Computed values

rVV10 predicts that orthorhombic NbTe5 (space group Cmcm, no. 63) has an average volume per atom of 32.6 Å^3/atom.

r2SCAN meta-GGA gives a (110)-oriented surface of tetragonal Ga3AuSc4 (space group P4/mmm, no. 123) (11.8 Å film) a surface energy per unit area of 1.22 J/m^2.